Calculated properties

Ga2AlP2As in I-4m2, at 2 GPa by r²SCAN -> a-axis lattice constant 3.884 angstrom, lattice parameter c 16.42 angstrom, ρ 4.065 g/cm3, average distance from each atom to its closest neighbor 2.367 angstrom, shortest bond length from As to its first coordination sphere 2.413 angstrom, maximum distance from As to its first-shell neighbors 2.413 angstrom